Simulation summary

| Formula | Space group | Theory | Bulk modulus [GPa] |
|---|---|---|---|
| YPtGa5 | P4/mmm | DFT-r2SCAN | 93 |
| manganese tin oxide Mn₂SnO₄ | Imma, no. 74 | r2SCAN+U | 144 |
| As₃Ba₈P₂ | P2/m, no. 10 | r2SCAN+rVV10 | 21 |
| manganese gallium selenide MnGaSe₃ | Cmc2₁, no. 36 | r2SCAN+rVV10 | 37 |
| Nd₂O₁₃Te₂W₂ | P1̄, no. 2 | DFT-r2SCAN | 72 |
| potassium aluminum fluoride K₂AlF₅ | P4/mmm, no. 123 | DFT-r2SCAN | 31 |
| intermetallic Hf₂Ag₃ | P4/nmm, no. 129 | DFT-r2SCAN | 130 |
| Cu₁₀Fe₄S₂₀Sn₅Zn | I4̄2m, no. 121 | DFT-r2SCAN | 77 |
| intermetallic V₅Mn₄Pd | P4/mmm, no. 123 | DFT-r2SCAN | 100 |
| Ag₂BiSbTe₄ | P2/m, no. 10 | r2SCAN+rVV10 | 56 |
| intermetallic PtCu₆Zn | P4/mmm, no. 123 | DFT-r2SCAN | 170 |
| Ga₂Ge₂O₈Sr | P2₁/c, no. 14 | DFT-r2SCAN | 70 |
| lanthanum germanide La₂Ge | P6̄2m, no. 189 | DFT-r2SCAN | 48 |
| barium phosphide BaP | Pbca, no. 61 | r2SCAN+rVV10 | 39 |
| HNaO₄Se | P2₁/c, no. 14 | DFT-r2SCAN | 28 |
| intermetallic Zr₄InGa | P4/mcc, no. 124 | DFT-r2SCAN | 106 |
| intermetallic Ca₆Au₅Bi | Cmmm, no. 65 | DFT-r2SCAN | 51 |
| intermetallic Cr₃CoIr₄ | I4/mmm, no. 139 | DFT-r2SCAN | 247 |
| C₁₂H₁₄Cl₂N₂Sn | P2₁/c, no. 14 | r2SCAN+rVV10 | 18 |
| scandium telluride ScTe₅ | Cm, no. 8 | r2SCAN+rVV10 | 31 |
| intermetallic CoIr₅ | C2/m, no. 12 | DFT-r2SCAN | 336 |
| Li2Cu2O(SO4)2 | P42 | DFT-r2SCAN | 41 |
| strontium yttrium silver sulfide SrYAgS₃ | C2/m, no. 12 | DFT-r2SCAN | 64 |
| intermetallic Sc₁₂MgAl₃ | P4/mmm, no. 123 | DFT-r2SCAN | 62 |